Computed values

Calculations on RuO4 adsorbed on disordered RuO2 layer on Ru(0001), with 3.8 OH per nm² (a model of ruthenium's native oxide) (1.57 nm² cell, gas at 10 Pa) with transition-state theory on rev-vdW-DF2//r2SCAN+rVV10 (remark: not checked against measurements; a structure isn't fully relaxed; includes a rearrangement of the surface; its electronic state is in doubt; one patch of a glass that a learned potential made) yield a log10 θ<sub>eq</sub> of the intact molecule at 250 °C, neglecting reactions of 0.0.
Calculations on gaseous SbF2Cl (name: chlorodifluoroantimony) with ωB97X-D3(BJ) yield a centre-to-ligand Sb–F distance of 1.893 angstrom, a Sb–Cl interatomic distance of 2.308 angstrom, a Cl–Sb–F valence angle of 96 ° and a F–Sb–F angle of 94 °.
With transition-state theory on HSE06-D3(BJ)//r2SCAN+rVV10, we obtain for the reaction O-H* + GeH4 → O-GeH3* + H2 on amorphous HfO<sub>2</sub> with 6.7×10¹⁴ OH/cm² (supercell area 1.19 nm², p<sub>gas</sub> = 10 Pa) (remark: r2SCAN+rVV10 missed its lab check on sticking probabilities; one patch of a glass that a learned potential made) a common logarithm of the net per-site reaction rate in s⁻¹ at 150 °C, competition from other reactions ignored of -12.6, a common logarithm of the net per-site reaction rate in s⁻¹ at 250 °C, competition from other reactions ignored of -10.1, a common logarithm of the net per-site reaction rate in s⁻¹ at 350 °C, competition from other reactions ignored of -8.4 and a common logarithm of the net per-site reaction rate in s⁻¹ at 450 °C, competition from other reactions ignored of -7.1.
With RPBE on r2SCAN geometries, we obtain for vacancy-mediated migration of zinc in titanium monocarbide (TiC) [#225] (occupying the C lattice site, associated with a missing C atom) (remark: not checked against measurements; activation energies built on it missed their lab check) an E<sub>m</sub> (3D) of 2.62 eV and a highest saddle-point energy for solute jumps, relative to the most stable solute–vacancy pair of 1.52 eV.
With LAK, we obtain for H_O in the TaC(001)/m-HfO<sub>2</sub>(001)/TaC(001) stack (d = 1.9 Å from the electrode's outermost plane, interface 1, 2 Hf + 1 Ta coordination, 7.5×10¹³ cm^-2) (remark: one site in one model; includes another atom's leaving its site; includes a wider rearrangement of the stack; only its sign was checked against measurements) an electron barrier shift (positive for an increase in effective work function) of -0.01 eV.
Calculations on a C atom (bonded to H, 2 C and Ru; one of 4 alike) of intact adsorbed (benzene)(1,3-cyclohexadiene)ruthenium on bare RuAl(110) surface (areal coverage of 1.00 per square nanometer) with RPBE ΔSCF on r2SCAN+rVV10 geometries (remark: not checked against measurements; partly dissociated, with a bond stretched by over 18%; at best metastable, as a reacted form is lower) yield a core-level C 1s binding-energy shift (relative to C bonded to H, 2 C and Ru in gaseous Ru(C6H6)(chd), 1.41, 1.42 and 2.21 Å from its heavy neighbours, after adding the adsorbate-free surface's work function) of -1.37 eV.
With r2SCAN+rVV10 with PBEsol's Born charges and ε∞, we obtain for a rutile TiO<sub>2</sub>/GeO<sub>2</sub> (001) superlattice (cation planes per layer: 5/1, stress-free, SG C2/m, axes: ideal rutile with a ≤ b, single domain, const. strain, T = 0 K) (remark: this method missed its lab check; undoped rutile TiO2 comes out much too soft) a minimum eigenvalue of the total (electronic + ionic) dielectric tensor of 128, a median eigenvalue of the static permittivity tensor ε<sub>s</sub> of 131 and a static dielectric constant ε<sub>s</sub> (largest principal component) of 162.
With rev-vdW-DF2, we obtain for the reaction Rh(CH2CHCH2)3* + H* → Rh(CH2CHCH2)2* + CH3CHCH2* on Al/Rh-terminated RhAl(110) (remark: the saddle is only one stage's, and another may be higher; DFT didn't follow the whole path) a breaking Rh-C bond distance at the TS of 2.17 angstrom, a d(C–H) at the transition state for the incipient bond of 1.59 angstrom, a magnitude of the imaginary vibrational wavenumber at the saddle point, slab kept rigid of 595 cm^-1, a net adsorbate charge at the transition state from Bader analysis of 0.16 e and a change in forward activation energy on including zero-point energy of 0.00 eV.
Calculations on nitrogen-site fluorine in anosovite-type tritantalum pentanitride (8f Wyckoff site, 3 Ta neighbours, mean distance 2.01 Å) with DD-RSH-CAM (remark: a further charge may be stable) yield a highest stable charge state of 2 e and a minimum stable charge state of 0.00 e.
With transition-state theory on r2SCAN+rVV10, we obtain for the reaction N-H* + AlMe3 → N-AlMe2* + CH4 (first ligand exchange) on α-cristobalite SiO2(101) with 4.9 NH2 per nm² (1.63 nm² cell) (remark: this method missed its lab check on barriers; the surface is metastable, as it has a lower form) a lg(k/s⁻¹) for passage over the barrier from the adsorbed state at 100 °C of -3.1, a lg(k/s⁻¹) for passage over the barrier from the adsorbed state at 200 °C of 0.1, a lg(k/s⁻¹) for passage over the barrier from the adsorbed state at 300 °C of 2.1 and a lg(k/s⁻¹) for passage over the barrier from the adsorbed state at 400 °C of 3.6.
Calculations on an O atom (bonded to 2 Si at 1.63 Å with an angle of 135°; 1.6 Å into the amorphous SiO2 from the Si/SiO2 interface at the channel's upper face) in a stack of Si(110)/SiO<sub>2</sub>/HfO<sub>2</sub> stack with HSE (remark: one small model of the interface) yield an IAO atomic charge of oxygen in the electronic ground state of -0.93 e.
With optB88-vdW//r2SCAN+rVV10, we obtain for MoCl5 adsorbed on a full inhibitor layer of aniline (bound by aniline + OH* → C6H6N* + H2O; 4.2 per nm²) on model native oxide of Cu: Cu<sub>2</sub>O(100), bridging OH coverage 5.6 per nm² (simulation cell cross-section 1.43 nm²) (remark: not checked against measurements; the adsorbed precursor is ionized, so this holds only at about one per cell) a molecular E<sub>ads</sub>, negative for exothermic adsorption of -0.99 eV.
Calculations on the etch step CH3F(g) → CH3 (on 1 O) + F (on 1 Ti) (CH3F breaking its C-F bond) on bare rutile TiO2(110) (1.15 nm² cell) with ωB97M-V//r2SCAN+rVV10 (remark: not checked against measurements; sensitive to the slab's thickness) yield an activation barrier relative to the adsorbed state of 1.94 eV, a relative energy of the transition state, with the separated reactants as zero of 1.18 eV and a reverse barrier of 3.05 eV.
With HSE, we obtain for Al on Ga's site with added F near the interface of amorphous SiO2 on amorphous InGaZnO4 (model 2) (2.3 Å into the amorphous InGaZnO4 from interface 1) (remark: one site in one model; its depth differs with its charge) a spin-only total magnetic moment of the supercell, charge state +1 of 0.00 μB.
With scalar-relativistic ωB97M-V, we obtain for the isolated neutral He–S diatomic system (collision treated classically, repulsive wall only, lowest state found, as a function of relative translational energy) (remark: not checked against measurements) a σ<sub>MT</sub>(E = 100 eV) of 1.08 Å², a σ<sub>MT</sub>(E = 300 eV) of 0.519 Å², a σ<sub>MT</sub>(E = 1000 eV) of 0.166 Å² and a σ<sub>MT</sub>(E = 3000 eV) of 0.0478 Å².
With LAK on r2SCAN geometries, we obtain for an O atom (bonded to 1 In, 1 Ga and 1 Zn; 2.90 Å from the defect) at an O vacancy holding one H (charge -1; as H on metal; the missing O was bonded to 1 In and 2 Ga; nearest metals Ga at 1.8 Å, Ga at 1.8 Å, In at 2.1 Å, Ga at 3.6 Å and Ga at 3.6 Å) in amorphous In-Ga-Zn oxide (In:Ga:Zn = 2:3:1) (remark: such values missed their lab check; a learned potential made the glass; it may ionize in a larger cell; metals trap two of the electrons, and in HSE06 such forms are almost never as stable as charge +1) a C_Q(¹⁷O) of 3.53 MHz.